Within DFT-PBEsol, KYIn2Cl6 (space group R3) (+1.5% shear strain between [1-100] and [0001]) is found to have a harmonic average of the effective mass of holes over crystal directions of 2.699 m_0, a strain energy of 0.129 meV/atom and a shear component of the stress tensor of 0.089 GPa.

trigonal BaTiSe3 (space group P3m1, trigonal) was studied in LAK, where its harmonic average of the effective mass of holes over crystal directions equals 0.878 m_0.